Calculated properties

Q: What does HSE06 hybrid DFT give for a C_O-N_O pair in baddeleyite (zirconium oxide) (charge +2, spin 1/2, on the O site with 3 Zr at a mean 2.09 Å and the O site with 3 Zr at a mean 2.09 Å, about C1 symmetry, nucleus: Zr with 6 O at 2.04 to 2.29 Å and 1 C at 2.41 Å, 2.41 Å from the atom with the most spin) (remark: hardly checked against measurements for such a metal; the orbital term is left out, and may be large; the isotropic part lacks core polarization)?
A: The axial hyperfine parameter b of ⁹¹Zr (defined by A∥ = a + 2b) is -5.08 MHz.